Simulation summary

PBE+D3(BJ) gives a sheet of HfTaSe4 [C2/m] (1 layer) an E_vac − EF of 4.79 eV.